The reaction Cl* + H* → HCl(g) (recombinative desorption) at the two atoms of one dimer (Si-Cl and Si-H) on otherwise Cl-covered Si(001)-2×1 (2.36 nm² cell) was studied in transition-state theory on r²SCAN+rVV10 (remark: this method missed its lab check on barriers; the products lie above the transition state; the saddle may be that of another motion), where its log10 of the rate constant of crossing the barrier in s⁻¹ (400 °C) equals -5.4, its log10 of the rate constant of crossing the barrier in s⁻¹ (600 °C) equals -0.9, its log10 of the rate constant of crossing the barrier in s⁻¹ (800 °C) equals 1.9 and its log10 of the rate constant of crossing the barrier in s⁻¹ (1000 °C) equals 3.8.
Within r²SCAN+rVV10, free-standing 1T-ZrSe₂ monolayer with F at the Se site is found to have a most stable charge with Fermi level in mid gap of 1 e.
Within r2SCAN meta-GGA, O impurity at the (101̄2) symmetric tilt boundary with [12̄10] tilt axis in hexagonal close-packed Ru (solute coverage of one atom per 0.69 nm²) (remark: only its sign was checked against measurements) is found to have a Rice-Wang change in the work of separation per solute atom (negative if embrittling) (solute at its most stable site on either fracture surface) of -3.23 eV and a change in the work of separation per area (solute at its most stable site on either fracture surface) of -0.76 J/m².
The Re(Si) defect in low quartz (SiO₂) (charge -1, spin 2, about C2 symmetry, nucleus: O with 2 Si at 1.59 to 1.62 Å, 3.55 Å from the atom with the most spin, mean of 2 alike) was studied in HSE06 hybrid DFT (remark: the ground state is unsure), where its isotropic ¹⁷O hyperfine coupling a equals -0.71 MHz, its axial ¹⁷O hyperfine coupling b (A∥ = a + 2b) equals -0.24 MHz, its quadrupole coupling eQVzz/h of ¹⁷O equals -5.75 MHz, its field-gradient asymmetry η equals 0.05, its net spin on the atom (in its Voronoi cell) equals 0.006 electrons and its net p spin on the atom (in its PAW sphere) equals 0.002 electrons.
cleavage of bromine from surface-bound SiH₂Br₂, with SiH₂Br and Br both staying adsorbed, on Mo₃Si(110) terminated by silicon was studied in rev-vdW-DF2 (remark: not checked against measurements), where its reaction energy (each species adsorbed separately) equals -0.11 eV.
A Zn atom (bonded to 5 O at 1.97 to 2.14 Å) in non-crystalline In–Ga–Zn oxide with [In]:[Ga]:[Zn] = 2:2:1 (pristine, quenched model 1) was studied in LAK on r²SCAN geometries (remark: such values missed their lab check; a learned potential made the glass), where its quadrupole coupling C_Q of ⁶⁷Zn equals 9.4 MHz.
Within r²SCAN molecular dynamics, the recoil ejection of O from the surface of clean (1̄11) surface of monoclinic HfO₂ (PKA: outermost O with 2 O–Hf bonds to the surface, E_PKA = 10.97 eV, direction: outward normal, cell: 1.31 nm², temperature: 0 K, one trajectory) is found to have a rise of the O (at 4.82 fs) of 0.54 Å, a rise of the O (at 10.41 fs) of 1.07 Å, a rise of the O (at 16.16 fs) of 1.50 Å, a rise of the O (at 24.59 fs) of 2.03 Å, a rise of the O (at 34.21 fs) of 2.54 Å and a rise of the O (at 44.91 fs) of 3.04 Å.
Within rev-vdW-DF2, CHCHCH adsorbed on Ni/Si-terminated NiSi(111) precovered with 13.0 Si per nm² (1.16 nm² cell) (remark: this method missed its lab check on clean surfaces) is found to have a formation energy (against CH4(g) and H2(g)) of 2.73 eV and a change in adsorption energy from the clean surface (positive if weaker) of 0.29 eV.
Within LDA on r²SCAN geometries, slip by 1/6[11-2] on (111) in C (Fd-3m) (in the glide set, with 2×10²⁰ free holes per cm³) (remark: not checked against measurements) is found to have a unstable stacking fault energy (relaxed only along the normal) of 5621 mJ/m² and a fault energy after the whole slip (relaxed only along the normal) of 267 mJ/m².
sphalerite-structure ZnO:Be (41.7 at.% of cations) (zero external stress, random alloy modelled by one Zn₂₈Be₂₀O₄₈ SQS) was studied in DFT (PBEsol) (remark: not checked against measurements), where its lattice constant a equals 4.227 Å.
Within r²SCAN+rVV10, antiparallel bilayer PtSe₂ with AbC AcB stacking (under +2% biaxial strain, stacking listed bottom to top, anions in uppercase) (remark: not checked against measurements) is found to have a valence band maximum relative to the vacuum above (at 0.21 of the way from Γ to K) of -5.368 eV, a share of the valence band maximum on layer 1 from the bottom of 52 %, a share of the valence band maximum on layer 2 from the bottom of 48 %, a conduction band minimum relative to the vacuum above (at 0.50 of the way from Γ to M) of -4.652 eV, a share of the conduction band minimum on layer 1 from the bottom of 46 % and a share of the conduction band minimum on layer 2 from the bottom of 54 %.
Within r²SCAN with semicore states, an O atom (bonded to 3 In at 2.03 to 2.10 Å) in In-Ga-O in the amorphous phase (In:Ga at. ratio 3:1) (pristine, quenched model 1) (remark: such values missed their lab check; a learned potential made the glass) is found to have a quadrupole coupling C_Q of ¹⁷O of 3.48 MHz.
the aqueous reaction of water with the MoO₃ model cluster MoO₂(OH)-OMoO₂OH that breaks the Mo–O bond (hydrolysis in pure water, 3 additional explicit water molecules) was studied in r²SCAN-D4/SMD//B3LYP-D4 (remark: this method missed its lab check; includes the metal's uptake of water; the metal may hold too few waters; forms with a further bridge, which can be much lower, were left out), where its Gibbs energy of the reactant complex relative to the separated reactants (25 °C) equals -19.2 kJ/mol and its Gibbs energy of the product complex relative to the separated reactants (25 °C) equals 3.0 kJ/mol.
Within r2SCAN meta-GGA, an O vacancy (charge +1; the missing O was bonded to 1 In and 2 Zn; nearest metals Zn at 1.6 Å, Zn at 1.7 Å, Zn at 2.7 Å, In at 3.0 Å and In at 3.1 Å) in non-crystalline In–Ga–Zn oxide with [In]:[Ga]:[Zn] = 1:1:4 (remark: not checked against measurements; a learned potential made the glass; it may ionize in a larger cell; this form is never the stable one in HSE06) is found to have a standard deviation of the whole ESR pattern from In, Ga and H hyperfine splittings of 9.8 mT, a standard deviation of the whole ESR pattern from In, Ga and H hyperfine splittings (without the nucleus that adds most) of 7.5 mT and a participation ratio of the spin (as a share of a cell of about 160 atoms) of 0.056.
the Ca–Rh pair (neutral atoms, isolated) (lowest state found, referenced to the free atoms) was studied in scalar-relativistic PBE0 (remark: not checked against measurements), where its interaction energy (1.2 Å apart) equals 40.12 eV, its interaction energy (1.3 Å apart) equals 23.53 eV, its interaction energy (1.4 Å apart) equals 13.02 eV, its interaction energy (1.5 Å apart) equals 6.518 eV, its interaction energy (1.6 Å apart) equals 2.623 eV and its interaction energy (1.8 Å apart) equals -0.805 eV.
Within r2SCAN meta-GGA, P on In's site next to Si on In's site in zinc-blende InP (F-43m) (charge +1, Cs symmetry, atom: the defect's Si, with 4 P as neighbours) (remark: the defect has a further local mode, which wasn't calculated; further local modes may be missing) is found to have a single-atom (Einstein) wavenumber (stiffest axis, with all other atoms held) of 383 cm-1, a single-atom (Einstein) wavenumber (middle axis, with all other atoms held) of 337 cm-1 and a single-atom (Einstein) wavenumber (softest axis, with all other atoms held) of 322 cm-1.
Within RPBE, Ni on Si's site paired with one Si vacancy in NiSi2 (Fm-3m) (remark: the same calculation in r2SCAN missed its lab check on diffusion in compounds) is found to have a migration barrier of 1.34 eV and a migration barrier counted from the lowest metastable state on its path of 1.16 eV.
An O atom (bonded to 2 In and 1 Ga; 3.15 Å from the defect) at interstitial H (charge -1; as H on metal; nearest metals Zn at 1.8 Å, In at 1.9 Å, Ga at 2.9 Å, Zn at 3.1 Å and In at 3.1 Å) in non-crystalline In–Ga–Zn oxide with [In]:[Ga]:[Zn] = 3:2:1 was studied in HSE06 on r²SCAN geometries (remark: such values missed their lab check; a learned potential made the glass; usually not the lowest form at this charge), where its quadrupole coupling C_Q of ¹⁷O equals 6.24 MHz.
Within r²SCAN + SOC, the cesium copper sulfide CsCu₄S₃ (P4/mmm, #123) (r2SCAN-relaxed structure) is found to have a mean Fermi velocity of 2.45 ×10⁵ m/s.
MoO2Cl2 adsorbed on a full inhibitor layer of aniline (bound by aniline → aniline*; 0.9 per nm²) on amorphous Al₂O₃ slab terminated by 7.2 F per nm² (1.11 nm² periodic slab model) was studied in HSE06-D3(BJ)//r²SCAN+rVV10 (remark: not checked against measurements; includes a rearrangement of the surface; one patch of a glass that a learned potential made; the slab has a lower form), where its molecular adsorption energy (negative if bound) equals -1.09 eV.
A Zn atom (neighbours O at 1.94, 1.94, 1.95 and 1.98 Å; nearest metal Zn at 3.03 Å; 2.07 Å from the defect) at an O vacancy (charge +2; the missing O was bonded to 1 In, 1 Ga and 1 Zn; nearest metals In at 1.7 Å, Zn at 2.1 Å, Zn at 3.0 Å, Ga at 3.1 Å and Ga at 3.4 Å) in a-InGaZnO₄ was studied in r²SCAN ΔSCF (remark: not checked against measurements; a learned potential made the glass; includes a lasting rearrangement of the glass; without the cell's charged background, about 0.2 eV higher per unit of positive charge), where its core-level Zn 2p binding-energy shift (relative to its element's mean in the defect-free film) equals -0.75 eV.
Within r2SCAN meta-GGA, an In atom (bonded to 6 O; 3.38 Å from the defect) at an O vacancy holding two H (charge +2; as one H on metal and a hydroxyl; the missing O was bonded to 1 In, 1 Ga and 2 Zn; nearest metals Ga at 1.8 Å, Zn at 2.1 Å, In at 2.5 Å, Zn at 2.9 Å and Zn at 3.5 Å) in non-crystalline In–Ga–Zn oxide with [In]:[Ga]:[Zn] = 4:2:3 (remark: such values missed their lab check, which had only other elements; a learned potential made the glass) is found to have a quadrupole coupling C_Q of ¹¹⁵In of -136 MHz and a field-gradient asymmetry η of 0.21.
CH₂C on the Si/Ti-terminated C54 TiSi₂(131) surface (a < b < c setting) was studied in optB88-vdW//rev-vdW-DF2 (remark: the same calculation in rev-vdW-DF2 missed its lab check), where its formation energy (against CH4(g) and H2(g)) equals 1.68 eV.
gas-phase silyl group transfer between Ga(CH₃)₃ and SiHCl₃ producing Ga(SiCl₃)(CH₃)₂ and CH₄ was studied in PW6B95-D3(BJ)//ωB97X-D3(BJ) (remark: not checked against measurements), where its activation enthalpy at 298 K (from separated reactants, singlet path) equals 122.3 kJ/mol.